At the PBEsol level, Zr3SnC4 in P-43m, No. 215 shows a density of 5.679 g/cm³, a mean distance to the nearest neighbour of 2.184 Å, a lattice constant a of 5.050 Å, a mean distance from Zr to its 4 nearest neighbours of 2.181 Å and a mean distance from Sn to its 4 nearest neighbours of 2.204 Å.

According to PBE, BaSrZr2O6 in I-42m, No. 121 has a density of 5.707 g/cm³, a lattice constant a of 5.887 Å and a mean distance from Zr to its 6 nearest neighbours of 2.114 Å.

At the PBEsol level, MgCd2Zn3O6 in R3, No. 146 shows a density of 5.713 g/cm³, a mean distance to the nearest neighbour of 1.997 Å, a lattice constant a of 5.798 Å, a lattice constant c of 16.21 Å, a mean distance from Mg to its 4 nearest neighbours of 1.958 Å and a mean distance from Cd to its 4 nearest neighbours of 2.161 Å.

According to r2SCAN, Ga3AlIn2N6 in P31m has a density of 6.090 g/cm³, a mean distance to the nearest neighbour of 1.949 Å, a lattice constant a of 5.699 Å, a lattice constant c of 5.330 Å, a mean distance from Al to its 4 nearest neighbours of 1.873 Å and a mean distance from In to its 4 nearest neighbours of 2.131 Å.

At the r2SCAN level, K3NaIn4Te8 in P422 shows a density of 4.893 g/cm³, a mean distance to the nearest neighbour of 3.036 Å, a lattice constant a of 8.644 Å, a lattice constant c of 7.360 Å, a mean distance from K to its 10 nearest neighbours of 3.689 Å and a mean distance from Na to its 10 nearest neighbours of 3.650 Å.

At the PBE level, Rb3NaMg4F12 in Im-3m, No. 229 shows a density of 3.696 g/cm³, a mean distance to the nearest neighbour of 2.207 Å, a lattice constant a of 8.159 Å, a mean distance from Rb to its 12 nearest neighbours of 2.899 Å and a mean distance from Na to its 12 nearest neighbours of 2.842 Å.

According to PBEsol, MgCdIn4O8 in F-43m, No. 216 has a density of 6.427 g/cm³, a mean distance to the nearest neighbour of 2.131 Å, a lattice constant a of 9.079 Å, a mean distance from Cd to its 4 nearest neighbours of 2.162 Å and a mean distance from Mg to its 4 nearest neighbours of 2.070 Å.

At the LDA level, Ba2TiSnO6 in Fm-3m, No. 225 shows a density of 6.842 g/cm³, a mean distance to the nearest neighbour of 2.148 Å, a lattice constant a of 8.049 Å, a mean distance from Ti to its 6 nearest neighbours of 1.960 Å and a mean distance from Sn to its 6 nearest neighbours of 2.065 Å.

According to PBEsol, LiGaTaS4 in Imma has a density of 4.781 g/cm³, a mean distance to the nearest neighbour of 2.397 Å, a lattice constant a of 6.924 Å, a lattice constant b of 7.244 Å, a lattice constant c of 10.69 Å and a mean distance from Ta to its 6 nearest neighbours of 2.459 Å.

According to r2SCAN, spinel Y2CdSe4 has a density of 4.983 g/cm³, a mean distance to the nearest neighbour of 2.726 Å, a lattice constant a of 11.73 Å and a mean distance from Cd to its 4 nearest neighbours of 2.673 Å. When it is measured, a = 11.65 Å (spinel).

At the PBEsol level, Ba2CaPbNb4O12 in I4/mmm, No. 139 shows a density of 6.825 g/cm³, a mean distance to the nearest neighbour of 2.179 Å, a lattice constant a of 5.720 Å, a lattice constant c of 16.14 Å, a mean distance from Ca to its 12 nearest neighbours of 2.826 Å and a mean distance from Pb to its 12 nearest neighbours of 2.845 Å.

According to PBE, Cs2AgAuI3Cl3 in Fmm2, No. 42 has a density of 4.438 g/cm³, a mean distance to the nearest neighbour of 2.803 Å, a lattice constant a of 11.23 Å, a lattice constant b of 12.55 Å and a mean distance from Ag to its 2 nearest neighbours of 2.657 Å.

According to PBE, SiGe5N8 in R-3m has a density of 6.008 g/cm³, a mean distance to the nearest neighbour of 1.926 Å, a lattice constant a of 5.819 Å, a lattice constant c of 14.23 Å, a mean distance from Si to its 4 nearest neighbours of 1.934 Å and a mean distance from Ge to its 4 nearest neighbours of 1.963 Å.

At the PBEsol level, K3TaSb2O9 in Cmmm, No. 65 shows a density of 6.018 g/cm³, a mean distance to the nearest neighbour of 2.151 Å, a lattice constant a of 5.624 Å, a lattice constant b of 16.87 Å, a lattice constant c of 3.988 Å and a mean distance from Sb to its 6 nearest neighbours of 1.992 Å.

According to r2SCAN, Cd8Zn3HgS2Se10 in P1, No. 1 has a density of 5.571 g/cm³, a mean distance to the nearest neighbour of 2.529 Å, a lattice constant a of 8.113 Å, a lattice constant b of 8.435 Å, a lattice constant c of 10.91 Å and a mean distance from Hg to its 4 nearest neighbours of 2.670 Å.

According to PBE, AlNbO4 in Cmc21 has a density of 4.135 g/cm³, a mean distance to the nearest neighbour of 1.841 Å, a lattice constant a of 3.588 Å, a lattice constant b of 16.26 Å, a lattice constant c of 5.063 Å and a mean distance from Nb to its 5 nearest neighbours of 1.964 Å.